formula & symmetry & case & method & remark & result \\
\hline
rhombohedral V$_2$O$_3$ & - & [0001] axis strained uniaxially by +2.4% & HSE06 hybrid DFT & - & net magnetic moment μ 0.80 μB per atom \\
PtRhIrTi & Pmmm & - & DFT (PBEsol) & - & formation energy per atom -0.79 eV per atom \\
BiIn$_3$Sb$_4$O$_{12}$ & P1 & - & r2SCAN meta-GGA & - & mean clamped-ion dielectric constant 4.279; polarization-averaged long-wavelength refractive index 2.069 \\
TlRbS$_5$ & Cm & - & DFT-LDA & doubtful & conduction-band effective mass 0.57 m_0 \\
TaAgCl$_6$ & R$\bar{3}$ & +0.75% (0001) biaxial strain & r2SCAN meta-GGA & - & calculated VBM–CBM gap 2.27 eV \\
BiZr$_2$NaTe$_2$ & R$\bar{3}$m & pressure: 4.5 GPa & r2SCAN meta-GGA & - & DOS near E$_F$ (about ±0.2 eV) 0.376 states/eV per atom \\
IrCaN & P4$_2$/mmc & - & SCAN+rVV10 & - & average volume per atom 15.7 Å³/atom \\
KSbSe$_2$ & R$\bar{3}$m & - & r2SCAN meta-GGA & - & formation energy per atom -0.78 eV per atom \\